First-principles data

Q: What does RPBE//r2SCAN+rVV10 give for the etch step (*Ge)SiI3 + HCl(g) → *GeH + SiI3Cl(g) (HCl breaking the last Si-Ge back bond) on H-covered Ge(111) with one adatom bound to each topmost Ge (1.25 nm² surface cell) (remark: not checked against measurements)?
A: The E_ads of the reactant (negative if bound) is 0.06 eV, the reaction energy ΔEr (free reactants → free products) is -0.91 eV, the energy of the adsorbed products relative to the separated reactants is -0.70 eV and the desorption energy E_des of the volatile product is -0.21 eV.

Q: What does rev-vdW-DF2//r2SCAN+rVV10 give for the reaction N-SiH(NH2)2* + NH3 → N-Si(NH2)3* + H2 (co-reactant's ligand exchange; following N-H* + SiH2Cl2 → N-SiH2Cl* + HCl and then N-SiH2Cl* + NH3 → N-SiH2(NH2)* + HCl and then N-SiH2(NH2)* + NH3 → N-SiH(NH2)2* + H2; the grafted Si is bonded to one NH of the surface) on β-Si3N4(0001) functionalized with 6.0 NH2 and 6.0 NH per square nanometer (1.50 nm² supercell) (remark: not checked against measurements)?
A: The E_ads before reaction (negative = bound) is -0.34 eV, the reaction energy after byproduct desorption, relative to the separated reactants is -0.47 eV, the final-state energy with the by-product desorbed, referenced to the isolated reactants (best site found) is -0.50 eV, the ΔE (separated reactants → adsorbed products, before desorption) is -0.55 eV and the E_des of the gas-phase product is 0.08 eV.

Task: estimate the HSE06-D3(BJ)//r2SCAN+rVV10 with a ωB97M-V cluster correction result for the etch step (*CH2)Si(CH3)3 + H2O(g) → *CH3 + Si(CH3)3(OH)(g) (H2O breaking the last Si-C back bond) on OH-terminated SiO2(101) (α-cristobalite, single silanols, 4.9 OH nm⁻²) (1.63 nm² surface cell) (remark: not checked against measurements).
Answer: E_ads of the reactant (negative if bound) -0.62 eV, reaction energy ΔEr (free reactants → free products) -0.70 eV, energy of the adsorbed products relative to the separated reactants -1.36 eV and desorption energy E_des of the volatile product 0.66 eV

Q: What does rev-vdW-DF2//r2SCAN+rVV10 give for the etch step H2O2(g) → H2O (near the surface, with no covalent bond to it) + O (on the site's own Si and its neighbour H), with the surface's Si-H parted (the first reaction of H2O2 near the Si-Si back bond of (*Si)(*SiH)2SiH) on H-covered Si(110) with one adatom bound to each topmost Si (1.25 nm² surface cell) (remark: not checked against measurements)?
A: The E_ads of the reactant (negative if bound) is -0.20 eV and the product energy relative to the separated reactants is -4.24 eV.